First-principles data

gaseous BHI2, name: diiodoborane by ωB97M-V without VV10//ωB97X-D3(BJ) (remark: not checked against measurements) -> average static electronic dipole polarizability 12.6 Å^3